According to optB86b-vdW, BiCd(OH)Te2·5H2O [Cm] has a magnetic moment of 0.00 Bohr magnetons per atom. At the r2SCAN+rVV10 level, Bi2Cd [#164] shows a magnetic moment of 0.00 Bohr magnetons per atom. At the optB86b-vdW level, Tl2In [P63/mmc] shows a magnetic moment of 0.00 Bohr magnetons per atom. According to rev-vdW-DF2, H3Pd4 [#166] has a calculated band gap of 0.00 eV. According to r2SCAN, Ni20P6Ti3 [#160] has a volume of 11.1 A^3/atom. According to HSE06, Pb2SnGeTe4 [Cm] has a calculated direct band gap of 0.79 eV. According to r2SCAN, NaErO2 [C2/c] has a formation energy per atom of -3.12 eV atom⁻¹. At the r2SCAN level, LaAuO2 [R-3m] shows a calculated band gap of 2.86 eV.